First-principles data

- the reaction CHCHCHCHC* + O* → CCHCHCHC* + OH* on Ru(10-15): rev-vdW-DF2 (remark: this method missed its lab check) E_TS − E_IS, with the reactants adsorbed separately as the initial state 1.43 eV
- Zn(C₂H₅)* + IrF₆* → Zn(C₂H₅)F* + IrF₅* on Ir(111): optB88-vdW//rev-vdW-DF2 (remark: the same calculation in rev-vdW-DF2 missed its lab check; a lower minimum lies just before the saddle) E_TS − E_IS, with the reactants adsorbed separately as the initial state 0.64 eV